Computed values

compound & symmetry & case & method & remark & result \\
\hline
amorphous oxide of Ga and Zn in the atomic ratio 1:1 & - & O atom (bonded to 1 Ga and 3 Zn at 1.82 to 2.25 Å), quenched sample no. 7, free of defects & r2SCAN meta-GGA & such values missed their lab check; a learned potential made the glass & NQCC C_Q for ¹⁷O -3.52 MHz; electric-field-gradient (EFG) asymmetry η 0.43 \\
hydroxylated bixbyite Y$_{2}$O$_{3}$(111), OH_br density = 3.1 nm⁻² (br = bridging) & - & reaction O-Y(MeCp)2* + H2O → O-Y(MeCp)(OH)* + MeCpH (co-reactant's ligand exchange; following O-H* + Y(MeCp)3 → O-Y(MeCp)2* + MeCpH; the grafted Y is bonded to one O and one OH of the surface), 1.94 nm² supercell & transition-state theory on HSE06-D3(BJ)//r2SCAN+rVV10 & r2SCAN+rVV10 missed its lab check on barriers; the barrier may be largely the molecule's release from another site; the products lie above the transition state & log10[k(400 °C)/s⁻¹], starting from the adsorbed state 6.0 \\
H$_{2}$* → 2 H* on the (110) facet of Mo$_{3}$Si, Si-terminated and precovered with 8.9 Cl per nm² & - & supercell area of 1.35 nm² & rev-vdW-DF2 & not checked against measurements & ΔE$_{rxn}$ (species adsorbed separately) -0.41 eV \\
amorphous oxide of Ga and Zn in the atomic ratio 1:2 & - & 15 O atoms (those within 4 Å of the defect) at an O vacancy with one H 2.4 Å away (charge -1; as H on metal; the missing O was bonded to 1 Ga and 3 Zn; the metals nearest to the vacant site are Zn at 1.6 Å, Ga at 1.8 Å, Zn at 2.0 Å, Zn at 2.5 Å and Zn at 3.5 Å) & r2SCAN meta-GGA & not checked against measurements; a learned potential made the glass; metals trap two of the electrons, and in HSE06 such forms are almost never as stable as charge +1; without the cell's charged background, about 0.2 eV higher per unit of positive charge & mean initial-state chemical shift in O 1s binding energy with respect to the same sites in the defect-free host -0.13 eV \\
IrSi (iridium monosilicide) & Pnma, No. 62 & migration of the sulfur interstitial, migration through the Si site with S kicking out its occupant, in the [001] direction of maximum diffusivity, 1 bar S$_{2}$ atmosphere, extrapolated from infinite dilution without compound formation & RPBE + harmonic transition-state theory on rescaled r2SCAN geometries and vibrations & not checked against measurements; one saddle of the network is mostly a move of host atoms, with an assumed prefactor & log₁₀ of the permeability Φ (atoms m⁻¹ s⁻¹) at 100 °C -37.9; log₁₀ of the permeability Φ (atoms m⁻¹ s⁻¹) at 400 °C -13.2; log₁₀ of the permeability Φ (atoms m⁻¹ s⁻¹) at 800 °C -1.8 \\
La$_{2}$Si$_{2}$O$_{7}$ glass & - & one H2O molecule, site of lowest insertion energy in one supercell, nearest atom of the unperturbed glass 2 Å from its center, tightest contact H–O 1.51 Å & r2SCAN+rVV10 & not checked against measurements; a learned potential made the glass; bonds of the glass change; for the intact gas, which may also react with the glass & insertion energy (from the gas phase, negative when bound) -1.07 eV; vibrational zero-point contribution to the solution energy E$_{sol}$ 0.11 eV \\
bare Mo(110) & - & band of the antisymmetric C-H stretch of CH3 bonded to Mo and Si (2 modes per cell) at the reacting site after the step SiMe3(NMe2) → SiMe3* + NMe2*, 1.1 nm² cell & r2SCAN+rVV10 & the product may have lower forms & mean length of the bonds involved in the stretch 1.094 angstrom; longitudinal Cartesian force constant between the bonded atoms 30.2 eV/Å² \\
Ga-site vacancy close to the interface of SiO$_{2}$ on the polar GaN faces & - & interface 2: N-polar GaN(000$\bar{1}$) against SiO$_{2}$, site 3.9 Å into GaN with 4 N neighbours & HSE06 hybrid DFT & one site in one model; this method missed its lab check & isotropic part of the 14N hyperfine tensor at the atom with the largest spin, charge state -2 36.2 MHz \\
amorphous multicomponent oxide with In, Ga and Zn cations in a mole ratio of 3:2:1 & - & O atom (bonded to 1 In and 2 Ga; 2.83 Å from the defect) at an O vacancy (charge 0; the missing O was bonded to 2 In and 2 Ga; nearest metals Ga at 1.7 Å, Ga at 1.8 Å, In at 2.0 Å, In at 2.4 Å and In at 3.5 Å) & HSE06 on r2SCAN geometries & such values missed their lab check; a learned potential made the glass; includes a lasting rearrangement of the glass & NQCC C_Q for ¹⁷O 4.81 MHz \\
BiSbTe$_{3}$ & P2/m, No. 10 & beryllium substitutional on bismuth, atomically ordered alloy & HSE06 hybrid DFT & this method missed its lab check & max. stable charge state q 0.00 e; lowest charge state that is stable -1 e \\
Ga$_{2}$O$_{3}$ in the amorphous phase & - & O atom (of a hydroxyl; neighbours Ga at 1.86 Å (which has 4 O), Ga at 1.95 Å (5 O); H at 1.009 Å; 1.01 Å from the defect) at interstitial H (charge +1; as a hydroxyl; nearest metals Ga at 2.4 Å, Ga at 2.4 Å, Ga at 2.6 Å, Ga at 2.7 Å and Ga at 3.4 Å), spectrum broadened by 1 eV, photon energies calibrated using the experimental ZnO peak & LAK with a full core hole on r2SCAN geometries & such values missed their lab check; a learned potential made the glass & rising-edge energy at 0.25 Mb in the O K-edge absorption spectrum 533.93 eV; O K-edge XAS centroid (528–548 eV) 539.59 eV; photon energy of the 1st of 4 absorption maxima at the oxygen K edge 537.6 eV; energy of the 2nd of 4 peaks in the O K-edge XANES 539.1 eV; hν at O K-edge XAS peak 3 of 4 542.2 eV; X-ray absorption peak energy E$_{p}$ (O K edge, 4th of 4 peaks) 545.4 eV \\
ferroelectric o-phase (Pca21) Hf$_{0.5}$Zr$_{0.5}$O$_{2}$ (001) layer between two grounded Mo (110) contacts & - & 8 cation planes thick, ordered alloy, bcc Mo strained to fit the film, single domain, polarization counted from cubic fluorite, with Sn in place of all the outermost cations at its top interface, at the bottom electrode & PBEsol with a finer k-mesh on r2SCAN+rVV10 geometries & the same calculation in r2SCAN+rVV10 missed its lab check; an interface reacted; includes any change in the interface's bonding & switching-induced shift of the electron injection barrier (P away from minus toward the electrode) 0.09 eV \\